Calculated properties

## monoclinic Hf3CuBi in #12
r2SCAN meta-GGA results
mean Bader charge (Hf): 1.01 e
mean Bader charge (Cu): -1.58 e
mean Bader charge (Bi): -1.45 e

## tetragonal Li2MgZrO4 in #119
r2SCAN meta-GGA results
electron density of states mass: 1.3 m_e
effective density of conduction states at 300 K: 3.6e+19 per cm³
distance to the next conduction band: 1.00 eV
hole mass: 1.6 m_e
hole density of states mass: 4.3 m_e
effective density of valence states at 300 K: 2.2e+20 per cm³

## LaZrIr2Al in I-4m2
r2SCAN meta-GGA results
states at Fermi level with spin-orbit coupling: 0.74 per eV per atom
cohesive energy with spin-orbit coupling: 6.08 eV/atom

## TiTa6Ru5 in Cmmm, 99Ru Mössbauer spectrum
r2SCAN meta-GGA results
mean isomer shift against Ru metal: 0.00 mm/s

## Cu3TeS4 in Pmn21
r2SCAN meta-GGA results
plasma frequency: 1.89 eV
rms Fermi velocity: 1.93 ×10⁵ m/s
resistivity times mean free path: 29.1 ×10⁻¹⁶ Ω m²
lowest plasma frequency: 1.59 eV
highest plasma frequency: 2.14 eV
resistivity times mean free path along best axis: 24.1 ×10⁻¹⁶ Ω m²

## tetragonal ordered MgRuSn0.5Ge0.5 in #99, 119Sn Mössbauer spectroscopy
r2SCAN meta-GGA results
isomer shift against CaSnO3 or SnO2 (Sn): 1.67 mm/s
quadrupole splitting (Sn): 0.71 mm/s
field gradient Vzz (Sn): -8.58 ×10²¹ V/m²
field gradient's asymmetry (Sn): 0.00

## orthorhombic ordered CoSeI0.5Cl0.5 in #25
r²SCAN+rVV10 results
nearest neighbours (Co–Cl): 2.31 Å
nearest neighbours (Co–Se): 2.35 Å
nearest neighbours (Co–I): 2.54 Å

## tetragonal Sc2MnRh5B2 in #127
r2SCAN meta-GGA results
mean Bader charge (Sc): 1.65 e
mean Bader charge (Mn): 0.71 e
mean Bader charge (Rh): -0.76 e
mean Bader charge (B): -0.10 e

## Sc6PdIn5 in Cmmm
r2SCAN meta-GGA results
plasma frequency: 3.07 eV
rms Fermi velocity: 3.48 ×10⁵ m/s
resistivity times mean free path: 20.4 ×10⁻¹⁶ Ω m²
lowest plasma frequency: 2.95 eV
highest plasma frequency: 3.20 eV
resistivity times mean free path along best axis: 19.2 ×10⁻¹⁶ Ω m²

## hexagonal Ti5Zn in #189
r2SCAN meta-GGA results
net moment: 0.01 μB/atom

## Sr2AgAs in Fm-3m
r²SCAN+rVV10 results
electron density of states mass: 1.1 m_e
effective density of conduction states at 300 K: 2.9e+19 per cm³
distance to the next conduction band: 1.05 eV
hole mass: 0.14 m_e
hole density of states mass: 0.61 m_e
effective density of valence states at 300 K: 1.2e+19 per cm³

## C6H7Br2NO in P21/c
r²SCAN+rVV10 results
field gradient Vzz (O): -17.3 ×10²¹ V/m²
field gradient's asymmetry (O): 0.96
quadrupole coupling size (O): 10.7 MHz
highest NQR line (O): 2.85 MHz
field gradient Vzz (N): -7.38 ×10²¹ V/m²
field gradient's asymmetry (N): 0.14